{"formula": "Li6CdIn5", "sg": "P3m1", "xc": "MACE-MPA-0 (machine-learned potential)", "elastic tensor component C11 [GPa]": 67.32, "elastic tensor component C12 [GPa]": 23.00, "elastic tensor component C13 [GPa]": 12.20, "elastic tensor component C33 [GPa]": 74.72, "elastic tensor component C44 [GPa]": 9.83}